Computed values

* PdSi (palladium monosilicide) in Pnma, orthorhombic, MnP-type structure, axes b < a < c, in shear on (010) along [100], other stresses relaxed: DFT (r2SCAN) distance between the Pd-Si neighbours that the load stretches most (at 17.5% shear strain) 3.025 Å, distance between the Pd-Si neighbours that the load stretches most (at 21% shear strain) 3.143 Å, distance between the Pd-Si neighbours that the load stretches most (at 24.5% shear strain) 3.259 Å, distance between the Pd-Si neighbours that the load stretches most (at 28% shear strain) 3.373 Å